First-principles data

compound & case & method & bonded F–Si distance [Å] \\
\hline
Si(100)-(2×1) with two F atoms per dimer, one at each end & surface F atom (bonded to Si; level with the surface's top heavy atom; one of 8 alike) & r²SCAN+rVV10 & 1.60 \\